clean Pt(111), surface Pt atom (bonded to 9 Pt, and to Ga of the adsorbate; level with the adsorbate-free surface's top heavy atom; one of 3 alike) beside the adsorbed product of the step GaMe3 → GaMe2* + Me*, coverage = 0.94/nm2 by r2SCAN+rVV10 (remark: the program warned about the relaxation's electronic state; the product may have lower forms) => shortest bond length Pt-Pt 2.77 Å, longest bond length Pt-Pt 2.82 Å, bond length Pt-Ga (to the adsorbate) 2.65 Å
an N dangling bond (backed by two Si) with added F near the interface of Si3N4 on the polar faces of GaN, 5.4 Å into the amorphous Si3N4 from interface 1, the Ga face, (0001), of GaN against Si3N4 by r2SCAN (remark: one site in one model; shallow levels aren't counted; a lower structure may be missing; the passivant doesn't stay bonded at the defect; the defect moves or rebonds away from this site) => stable charge with the Fermi level at the VBM of GaN -1 e, stable charge with the Fermi level at the CBM of GaN -2 e
gas-phase protolysis transition state [TiBr$_4$···CH$_3$C(O)OH]‡ leading to Ti(CH$_3$C(O)O)Br$_3$ + HBr, reaction path with spin multiplicity 1 by ωB97X-D3(BJ) => Ti-Br distance (breaking bond) 3.23 Å, Ti-Br Mayer bond order (breaking bond) 0.20, H-O distance (breaking bond) 1.83 Å, H-O Mayer bond order (breaking bond) 0.08, Ti-O distance (forming bond) 1.79 Å, Ti-O Mayer bond order (forming bond) 0.91
Nb4N3 (I4/mmm), Cd migration by the vacancy mechanism, on Nb's site, paired with a vacancy of Nb by r2SCAN (remark: not checked against measurements) => solute-vacancy binding energy (positive if they attract) 0.41 eV
orthorhombic TiSi$_2$ (Fddd), randomly distributed Zn_Si substitutional defects, concentration 9% on the silicon sublattice, 6.2 per 100 sites overall by PBEsol => density 4.38 g/cm³, volume change from the perfect crystal with as many sites (uncertain by 0.5 points or more) 1.6 %
an As vacancy near the interface of Al2O3 on cation-terminated In0.5Ga0.5As(001), 2.0 Å into the In0.5Ga0.5As from interface 1, the upper cation-terminated (001) face of In0.5Ga0.5As against Al2O3, at a site bonded to 2 Ga + 2 In, Fermi level at the VBM of In0.5Ga0.5As, against grey As by HSE06 (remark: one site in one model; not checked against measurements) => formation energy (charge +3) 1.75 eV, formation energy (charge +2) 1.97 eV
TiSi$_2$O$_6$ glass, one N2 molecule, energetically preferred site in one glass model, centered 3.12 Å from the nearest atom of the unperturbed network, closest approach N–Ti at 2.60 Å by PBE0-D3(BJ) on r2SCAN+rVV10 geometries (remark: not checked against measurements; a learned potential made the glass; bonds of the glass change) => solution energy (from the free gas, negative if bound) -0.22 eV
monoclinic-phase HfO$_2$(010) capacitor with Mo(110) electrodes and 5.6 excess O atoms per nm², O atom (bonded to 1 Al at 2.06 Å and 3 Hf at 2.08 to 2.23 Å; bonded to the added Al; 4.4 Å into the monoclinic HfO2(010) from the electrode's outer plane) at Al on Hf's site (3.3 Å into the monoclinic HfO2(010) from the electrode's outer plane) in a stack by r2SCAN ΔSCF (remark: atoms' shifts narrowly missed their lab check; one small model of the interface; atoms move off their sites; the shift's zero is unsure by a few tenths of an eV) => core-level O 1s binding-energy shift (relative to the mean line 3 to 5.5 Å from the metal in the monoclinic HfO2(010) without the defect) 0.10 eV
bare InN(0001)-2×2 surface with In adatoms, reaction NH2N(CH3)2(g) → NH2* + N(CH3)2* (dissociative adsorption; NH2 goes to the In rest atom and N(CH3)2 to the In adatom) at an adatom and the nearest rest atom (bare In and bare In), periodic surface cell, 1.30 nm² by transition-state theory on r2SCAN+rVV10 (remark: this method missed its lab check on barriers; its electronic state is in doubt; the surface has already gained unpaired spins) => log10 of the rate constant of crossing the barrier in s⁻¹ (from the adsorbed state, 400 °C) 7.9, log10 of the rate constant of crossing the barrier in s⁻¹ (from the adsorbed state, 550 °C) 9.0, log10 of the rate constant of crossing the barrier in s⁻¹ (from the adsorbed state, 700 °C) 9.7
amorphous InGaZnO$_4$ with a surface OH density of 6.9 nm⁻², band of the Sn-O stretch of OH bonded to Sn (one mode per cell) at the reacting site after the step O-SnMe3* + H2O → O-SnMe2(OH)* + CH4 (earlier: SnMe4 binds at O-H and loses Me as CH4), supercell cross-section 1.2 nm² by PBEsol (remark: one small patch, and a learned potential made the glass; another conformer than in r2SCAN+rVV10; the product may have lower forms) => mean length of the stretching bonds 1.983 Å
(2×1)-reconstructed Si(100) surface with each dimer atom capped by one F, surface Si atom (bonded to F and 3 Si, and to O of the adsorbate; 1.4 Å below the adsorbate-free surface's top heavy atom) beside intact adsorbed AlMe2(OiPr), coverage = 0.85/nm2 by HSE06 ΔSCF on r2SCAN+rVV10 geometries (remark: its lab check passed, but had no case like this; at best metastable, as a reacted form is lower) => core-level Si 2p3/2 binding energy (from the vacuum level of the adsorbate-free surface, calibrated to one measured line) 107.36 eV, core-level Si 2p3/2 binding-energy shift (relative to the substrate's own line) 1.64 eV
(111)-oriented polar orthorhombic ZrO$_2$ (space group Pca2_1) between short-circuited (0001)-oriented ruthenium electrodes, 6 cation planes thick, hcp Ru strained to fit the film, abrupt single-domain model, polarization counted from cubic fluorite, with 1/2 O removed and 1/2 N added for each outermost cation at its top interface by r2SCAN+rVV10 (remark: not checked against measurements; such voltages were far off in lab checks, mostly with the wrong sign) => built-in voltage (top electron barrier minus bottom, at zero displacement field) -0.22 V
zircon-type HfSiO$_4$, vacancy–H defect pair (V$_\text{O}$–H$_\text{i}$), charge -3, atom: Si with 1 H at 1.75 Å, 3 O at 1.76 to 1.79 Å and 1 Hf at 2.52 Å, 1.2 Å from the defect by PBEsol ΔSCF on r2SCAN geometries (remark: such values missed their lab check; the frozen core may make Si's shifts 10 to 20% too large) => core-level Si 2p binding-energy shift (relative to the perfect crystal) -3.01 eV
(001)-oriented polar orthorhombic Hf$_{0.5}$Zr$_{0.5}$O$_2$ (space group Pca2_1) between short-circuited (110)-oriented molybdenum electrodes, 8 cation planes thick, ordered alloy, bcc Mo strained to fit the film, abrupt single-domain model, polarization counted from cubic fluorite, with Hf in place of all the outermost cations at its top interface, polarized away from the top interface by r2SCAN+rVV10 (remark: the same calculation in HSE06 missed its lab check) => electron barrier (interface that the polarization points away from) 1.54 eV, electron barrier (interface that the polarization points toward) 1.62 eV, hole barrier (interface that the polarization points away from) 3.06 eV, hole barrier (interface that the polarization points toward) 2.98 eV
transition state for the gas-phase protolysis reaction SiHCl$_2$OCH$_3$ + CH$_3$OH → SiHCl(OCH$_3$)$_2$ + HCl, reaction path with spin multiplicity 1 by ωB97X-D3(BJ) => Si-Cl distance (breaking bond) 2.54 Å, Si-Cl Mayer bond order (breaking bond) 0.54, H-O distance (breaking bond) 1.03 Å, H-O Mayer bond order (breaking bond) 0.73, Si-O distance (forming bond) 1.80 Å, Si-O Mayer bond order (forming bond) 0.76
supported Co cluster of 2 atoms on α-SiO$_2$(101) (cristobalite) with 4.9 single SiOH/nm², adsorbed without reacting with the surface by PBEsol (remark: the same calculation in r2SCAN+rVV10 missed its lab check; may include a change of the surface itself) => energy of the heaped or upright form less the flat-lying form -0.24 eV
α-Al$_2$O$_3$ (R$\bar{3}$c), substitutional C impurity at the O site by DD-RSH-CAM (remark: the carriers may be the host's own; a charge may not be stable; the host's gap may be too wide) => transition level above valence band (+5/+4) 2.12 eV, transition level below conduction band (+5/+4) 7.87 eV
a-GaZnO (Ga:Zn = 2:1), Ga atom (bonded to 4 O at 1.83 to 1.87 Å), defect-free quenched configuration #7 by r2SCAN with semicore states (remark: such values missed their lab check; a learned potential made the glass) => quadrupole coupling C_Q of ⁷¹Ga -14.0 MHz
clean AlAs(110), neutral Mg atom on Al's site, 1.36 nm² cell by r2SCAN+rVV10 => Bader charge of the Mg atom (in the top atomic layer) 1.56 e, Bader charge of the Mg atom (in the second atomic layer) 1.59 e, Bader charge of the Mg atom (in the third atomic layer) 1.59 e, Bader charge of the Mg atom (in the fourth atomic layer) 1.59 e, Bader charge of the Mg atom (in the sixth atomic layer) 1.59 e
diffusion of the Ti self-interstitial along the Σ13 (510)[001] symmetric tilt grain boundary in rock-salt TiN by RPBE (remark: not checked against measurements) => migration barrier (along [001]) 0.79 eV
the aqueous cleavage of the Si-Si bond of SiH2(SiH3)-SiH3 (a cluster model of silicon) by HF, 2 further explicit waters, etchant at 1 mol/L, associative path by ωB97M-V/SMD//B3LYP-D4 (remark: this method missed its lab check) => Gibbs energy of the reactant complex relative to the separated reactants (25 °C) 28.3 kJ/mol, Gibbs energy of the first transition state relative to the separated reactants (Si-F forms and 2 H transfers, 25 °C) 114.5 kJ/mol, Gibbs energy of the intermediate relative to the separated reactants (adduct, 25 °C) 111.0 kJ/mol, Gibbs energy of the second transition state relative to the separated reactants (Si-Si breaks and H transfer, 25 °C) 120.2 kJ/mol, Gibbs energy of the product complex relative to the separated reactants (25 °C) -55.8 kJ/mol
bare monoclinic HfO2(-111), one impact of a neutral 25 eV O atom, incident along the normal, on a line that passes 0.80 Å from O 1.2 Å below the top and 1.59 Å from Hf 1.2 Å below the top, slab at 0 K by r2SCAN (remark: not checked against measurements; one trajectory, not a mean) => lasting energy change (of the relaxed slab holding the O and whatever left it, at rest, over the untouched slab and the free projectile) -1.86 eV
wurtzite AlN, Ge–Zn defect pair (Ge$_\text{Al}$–Zn$_\text{Al}$), energetically preferred configuration in each charge state by HSE06 (remark: not checked against measurements) => transition level above valence band (+1/0) 0.43 eV, pressure coefficient of the transition level's height above the valence band (+1/0) -2 meV/GPa, pressure coefficient of the transition level's depth below the conduction band (+1/0) 46 meV/GPa
hexagonal CrSi$_2$ (P6$_2$22), C40-type structure, tensile axis [10$\bar{1}$0], uniaxial stress state by r2SCAN (remark: on a coarse k-mesh that may miss the band edges) => band gap (at r2SCAN's highest stress) 0.20 eV